DFT results

DFT (r2SCAN) run on Li2PdO2 in Immm, N dopant on an O site, sublattice concentration 1/18 finished: calculated widest DOS gap near the Fermi level EF = 1.014 eV, calculated E_gap (HOMO-LUMO) = 1.014 eV
PBE+D3(BJ) run on W3MoSe6Te2 in Pmm2 finished: lattice constant a = 3.337 Å, lattice constant b = 13.11 Å, c-axis length = 5.764 Å
DFT-PBE run on ScGaO3 in R-3, (11-20) surface plane, slab thickness = 10.4 Å finished: average nearest-neighbor distance = 1.961 Å, vertical distance between the film's topmost and bottommost nuclei = 9.623 Å, smallest interatomic separation = 1.847 Å
DFT-PBEsol run on CdHgSSe in R3m, (11-20) surface plane, slab thickness = 8.5 Å finished: electron affinity χ = 4.63 eV